Simulation summary

r2SCAN+D3(BJ) predicts that Pt1 S8 Sn2 V1 [No. 8] has an average interlayer spacing of 5.808 angstrom.
r2SCAN+rVV10 predicts that Ge1 S3 Sn1 [No. 14] has an average interlayer spacing of 7.051 angstrom.
r2SCAN+D3(BJ) gives ordered In0.75Ga0.25Se [No. 8] an average interlayer spacing of 8.384 angstrom.
r2SCAN+D3(BJ) predicts that Hf1 Se6 Ti1 V1 [No. 8] has an average interlayer spacing of 6.095 angstrom.
r2SCAN+D3(BJ) gives Nb1 Se4 Zr1 [No. 10] an average interlayer spacing of 6.186 angstrom.
HSE06+D3 gives I6 Sn1 Sr2 [No. 12] an average interlayer spacing of 7.166 angstrom.
HSE06+D3 gives ordered HfS1.5Se0.5 [No. 6] an average interlayer spacing of 6.131 angstrom.
r2SCAN+D3(BJ) gives S1 Se7 Sn2 Ti2 [No. 8] an average interlayer spacing of 5.989 angstrom.